DFT results

* CuGaSSe(010) (space group Cc, #9): DFT-r2SCAN ionization potential 5.36 eV
* Ag$_4$MgSc$_3$ (space group P4/mmm, #123): r2SCAN, with independent particles film's extinction coefficient k at 193 nm 2.09, film's refractive index n at 193 nm 1.48, thickness for an optical density of 3 at 193 nm 52 nm